DFT results

Within rev-vdW-DF2, the band of the bend of OH bonded to Si (mixed with the Si-O stretch of OH bonded to Si; motion of the slab's own bonds; the 5th highest in wavenumber of 6 such; one mode per cell) at the reacting site before the step Si-O-H* + HfCl4 → Si-O-HfCl3* + HCl (earlier: SiCl4 binds at O-H and loses Cl as HCl, then H2O replaces the grafted group's Cl with OH, releasing HCl (three times)) on hydroxylated (101) face of α-cristobalite SiO2 with 4.9 OH nm⁻² present as single silanols (lateral cell size 1.6 nm²) (remark: not checked against measurements) is found to have an infrared band strength per cell for out-of-plane polarisation of 23 km/mol.